Formula & Symmetry & Case & Theory & Result \\
\hline
hexagonal LaHfSbO$_6$ & P$\bar{6}$c2, no. 188 & - & hybrid DFT (HSE06) & calculated band-gap energy 5.07 eV \\
orthorhombic Cu$_3$N$_2$I$_3$ & Pmma, no. 51 & - & hybrid DFT (HSE06) & calculated band-gap energy 2.55 eV \\
orthorhombic cobalt oxyhydroxide & Pmn2$_1$, no. 31 & - & DFT (r2SCAN) & heat of formation -1.23 eV atom⁻¹ \\
Na5Te3 & Fmmm & - & hybrid DFT (HSE06) & calculated band-gap energy 0.07 eV \\
monoclinic LiCo$_2$FeS$_4$ & C2, no. 5 & u: 7.0, double counting: fixed, kelvin: 600 & PBEsol+DMFT at 600 K with U = 7 eV and a fixed double counting, paramagnetic & DMFT long-time local moment along one axis in the paramagnetic state, maximum over sites 2.8 μ_B; max. local √⟨m_z²⟩ (DMFT) 3.02 μ_B \\
monoclinic Na$_2$FeCrS$_4$ & P2/m, no. 10 & - & DFT (r2SCAN) & volume 18.1 Å^3/atom \\
CsCuF3 & Pbcn & - & DFT (r2SCAN) & heat of formation -2.34 eV atom⁻¹ \\
tetragonal MnRhPt$_2$ & P4/mmm, no. 123 & - & r²SCAN+rVV10 & magnetic moment per atom 0.00 μ_B/atom \\
triclinic Lu$_3$YTeSe$_5$ & P1, no. 1 & - & optB86b-vdW & volume 27.9 Å^3/atom \\
hexagonal Sr$_3$Ni$_4$O$_{12}$ & P$\bar{6}$m2, no. 187 & - & r²SCAN+U & heat of formation -1.43 eV atom⁻¹ \\
tetragonal LuSbTe & P4/nmm, no. 129 & spin-unpolarized & DFT (r2SCAN) & K$_0$ 67 GPa \\
LaCuGeSe4 & I-4 & - & r²SCAN+rVV10 & crystal density 5.61 g/cc; cohesive energy per atom 4.32 eV atom⁻¹ \\